DFT results

EuSn2P2 (R-3m) by r2SCAN+rVV10 -> Fermi-level DOS including spin-orbit effects 0.15 per eV per atom
Pt5Cu2Au (Pbam, no. 55) by r2SCAN -> Fermi-level DOS including spin-orbit effects 0.92 per eV per atom
Ba3FeSn2O9 (P-3m1, no. 164) by r2SCAN+U -> Fermi-level DOS including spin-orbit effects 0.08 per eV per atom
VRuIr2 (P4/mmm) by r2SCAN -> Fermi-level DOS including spin-orbit effects 0.67 per eV per atom, atomisation energy per atom including spin-orbit effects 6.31 eV atom⁻¹
CePt2Zn (P63/mmc, no. 194) by r2SCAN -> Fermi-level DOS including spin-orbit effects 1.22 per eV per atom
LiAm5Se8 (I-4, no. 82) by r2SCAN -> Fermi-level DOS including spin-orbit effects 1.04 per eV per atom
TlLaO (P4/nmm, no. 129) by r2SCAN -> Fermi-level DOS including spin-orbit effects 0.40 per eV per atom
BaSn (I41/amd) by r2SCAN -> Fermi-level DOS including spin-orbit effects 0.23 per eV per atom
ZrPt7 (I4/mmm, no. 139) by r2SCAN -> Fermi-level DOS including spin-orbit effects 0.88 per eV per atom, atomisation energy per atom including spin-orbit effects 5.75 eV atom⁻¹
Y2Ir3AuGa4 (P-4m2, no. 115) by r2SCAN -> Fermi-level DOS including spin-orbit effects 0.49 per eV per atom
Sc3RuAl3Sn2 (P-62m, no. 189) by r2SCAN -> Fermi-level DOS including spin-orbit effects 0.28 per eV per atom
Y6SnTe5 (C2/m, no. 12) by r2SCAN+rVV10 -> Fermi-level DOS including spin-orbit effects 0.47 per eV per atom